First-principles data

CaPt4As6 (space group C2/c); r2SCAN meta-GGA; number of 5d electrons per platinum atom in filled states: 8.9; normalized first moment of the occupied Pt 5d projected density of states about the VBM: -3.61 eV; number of 4s electrons per arsenic atom in filled states: 1.7; normalized first moment of the occupied As 4s projected density of states about the VBM: -11.21 eV; number of 4p electrons per arsenic atom in filled states: 3.5; normalized first moment of the occupied As 4p projected density of states about the VBM: -3.71 eV
La4RuSn2 (space group C2/m); r2SCAN meta-GGA; number of 5d electrons per lanthanum atom in filled states: 2.1; occupied La 5d band centre relative to E_F: -1.74 eV; number of 4f electrons per lanthanum atom in filled states: 0.2; occupied La 4f band centre relative to E_F: -1.45 eV; number of 4d electrons per ruthenium atom in filled states: 7.4; occupied Ru 4d band centre relative to E_F: -2.03 eV
Hf3Co2Ir (space group Cmmm); r2SCAN meta-GGA; number of 5d electrons per hafnium atom in filled states: 3.1; occupied Hf 5d band centre relative to E_F: -2.90 eV; number of 3d electrons per cobalt atom in filled states: 7.7; occupied Co 3d band centre relative to E_F: -2.59 eV; number of 5d electrons per iridium atom in filled states: 7.9; occupied Ir 5d band centre relative to E_F: -3.78 eV
Rb3LaF6 (space group C2/m); r2SCAN meta-GGA; number of 4p electrons per rubidium atom in filled states: 6.0; normalized first moment of the occupied Rb 4p projected density of states about the VBM: -7.05 eV; number of 5d electrons per lanthanum atom in filled states: 1.0; normalized first moment of the occupied La 5d projected density of states about the VBM: -1.24 eV; number of 4f electrons per lanthanum atom in filled states: 0.2; normalized first moment of the occupied La 4f projected density of states about the VBM: -0.52 eV
AsPSe3 (space group Ima2); r2SCAN+rVV10; number of 4s electrons per arsenic atom in filled states: 1.8; normalized first moment of the occupied As 4s projected density of states about the VBM: -10.30 eV; number of 4p electrons per arsenic atom in filled states: 2.8; number of 3p electrons per phosphorus atom in filled states: 3.0; number of 4p electrons per selenium atom in filled states: 4.3; normalized first moment of the occupied Se 4p projected density of states about the VBM: -2.52 eV
Ni(NH3)2Br2 (space group C2/m); r2SCAN+U+rVV10; number of 4p electrons per bromine atom in filled states: 5.6; normalized first moment of the occupied Br 4p projected density of states about the VBM: -1.47 eV
Na2V(CO3)(PO4) (space group P2_1); r2SCAN+U; number of 2p electrons per oxygen atom in filled states: 5.0; normalized first moment of the occupied O 2p projected density of states about the VBM: -4.42 eV
Rh4Ge3Sb (space group Pm); r2SCAN meta-GGA; number of 5s electrons per antimony atom in filled states: 1.5; occupied Sb 5s band centre relative to E_F: -10.16 eV; number of 5p electrons per antimony atom in filled states: 3.1; occupied Sb 5p band centre relative to E_F: -4.15 eV
YMg2Ag2Sn2 (space group R-3m); r2SCAN meta-GGA; number of 4d electrons per yttrium atom in filled states: 2.2; occupied Y 4d band centre relative to E_F: -2.27 eV; number of 4d electrons per silver atom in filled states: 9.8; occupied Ag 4d band centre relative to E_F: -5.60 eV; number of 5s electrons per tin atom in filled states: 1.5; occupied Sn 5s band centre relative to E_F: -7.82 eV
Pd8B2Sb (space group C2/m); r2SCAN meta-GGA; number of 5p electrons per antimony atom in filled states: 3.1; occupied Sb 5p band centre relative to E_F: -4.69 eV
Rh3Ga (space group Pmmn); r2SCAN meta-GGA; number of 4d electrons per rhodium atom in filled states: 8.2; occupied Rh 4d band centre relative to E_F: -2.88 eV; number of 4s electrons per gallium atom in filled states: 1.1; occupied Ga 4s band centre relative to E_F: -7.52 eV; number of 4p electrons per gallium atom in filled states: 2.1; occupied Ga 4p band centre relative to E_F: -4.13 eV
FeRh5 (space group Cmmm); r2SCAN meta-GGA; number of 3d electrons per iron atom in filled states: 6.4; occupied Fe 3d band centre relative to E_F: -3.65 eV; number of 4d electrons per rhodium atom in filled states: 8.2; occupied Rh 4d band centre relative to E_F: -2.98 eV